First-principles data

Crystal; Space group; System; Method; Result
ZrHfN₂; #59; -2.25% uniaxial strain along [010]; GGA-PBE; "first-shell Zr bond distance (max.) 2.300 Å; mean transverse strain ε_trans 0.427 %"
Zr₂HfTaGe₄; #47; +1% biaxial strain in the (010) plane; GGA-PBE; "first-shell Zr bond distance (max.) 2.773 Å; perpendicular strain ε⊥ along the (010) normal -0.815 %"
ZrTiO₄ (zirconium titanate); #65; -1.5% uniaxial strain along [001]; LDA; "first-shell Zr bond distance (max.) 2.093 Å; mean transverse strain ε_trans 0.508 %"
HfZrO₄ (HZO); #11; -1.6% biaxial strain in the (001) plane; GGA-PBEsol; "first-shell Zr bond distance (max.) 2.097 Å; perpendicular strain ε⊥ along the (001) normal 1.291 %"
ZrTiSe₄; #10; -1.5% biaxial strain in the (100) plane; PBE+D3(BJ); "first-shell Zr bond distance (max.) 2.653 Å; perpendicular strain ε⊥ along the (100) normal 0.752 %"
Zr2NiZnAl2; C2/m; -2% biaxial strain in the (001) plane; GGA-PBEsol; "first-shell Zr bond distance (max.) 3.423 Å; perpendicular strain ε⊥ along the (001) normal 1.899 %"
Zr₂HfTiO₈; #71; +0.8% biaxial strain in the (001) plane; GGA-PBEsol; "first-shell Zr bond distance (max.) 2.104 Å; perpendicular strain ε⊥ along the (001) normal -0.284 %"
Zr2TaTiSi4; Pm; +3% uniaxial strain along [100]; GGA-PBEsol; "first-shell Zr bond distance (max.) 2.938 Å; mean transverse strain ε_trans -0.700 %"
Cr2HfZrN4; Cmmm; -3% biaxial strain in the (001) plane; GGA-PBE; "first-shell Zr bond distance (max.) 2.218 Å; perpendicular strain ε⊥ along the (001) normal 1.770 %"
HfZrAs₄; #31; -3% biaxial strain in the (100) plane; LDA; "first-shell Zr bond distance (max.) 2.846 Å; perpendicular strain ε⊥ along the (100) normal 2.623 %"
PbZrO₃ (lead zirconate); #38; -1.6% biaxial strain in the (010) plane; r²SCAN; "first-shell Zr bond distance (max.) 2.213 Å; perpendicular strain ε⊥ along the (010) normal 1.247 %"
ZrW2MoN4; P2/m; -3% biaxial strain in the (001) plane; GGA-PBEsol; "first-shell Zr bond distance (max.) 2.229 Å; perpendicular strain ε⊥ along the (001) normal 1.587 %"
HfZrSi₂O₈; #21; -; GGA-PBE; first-shell Zr bond distance (max.) 2.188 Å
ZrP₂S₆; #43; -2.4% biaxial strain in the (100) plane; GGA-PBEsol; "first-shell Zr bond distance (max.) 2.558 Å; perpendicular strain ε⊥ along the (100) normal 3.307 %"
ferroelectric orthorhombic zirconia; -; -2% biaxial strain in the (001) plane; GGA-PBEsol; "first-shell Zr bond distance (max.) 2.223 Å; perpendicular strain ε⊥ along the (001) normal 1.420 %"
Zr₂WMoN₄; #8; -1% biaxial strain in the (001) plane; r²SCAN; "first-shell Zr bond distance (max.) 2.311 Å; perpendicular strain ε⊥ along the (001) normal 0.666 %"
HfZr₂TiSi₄; #6; -2% biaxial strain in the (001) plane; r²SCAN; "first-shell Zr bond distance (max.) 2.935 Å; perpendicular strain ε⊥ along the (001) normal 1.053 %"
Hf₃ZrO₈; #38; +2% uniaxial strain along [001]; r²SCAN; "first-shell Zr bond distance (max.) 2.065 Å; mean transverse strain ε_trans -0.197 %"
ZrSi₂ (zirconium disilicide); #70; -3% biaxial strain in the (001) plane; GGA-PBEsol; "first-shell Zr bond distance (max.) 2.860 Å; perpendicular strain ε⊥ along the (001) normal 0.829 %"
Zr₂Se₃Te; #8; -0.5% biaxial strain in the (100) plane; r²SCAN+D3(BJ); "first-shell Zr bond distance (max.) 2.903 Å; perpendicular strain ε⊥ along the (100) normal 0.232 %"
HfZr₄TiN₆; #8; -3.6% biaxial strain in the (100) plane; GGA-PBE; "first-shell Zr bond distance (max.) 2.392 Å; perpendicular strain ε⊥ along the (100) normal 3.409 %"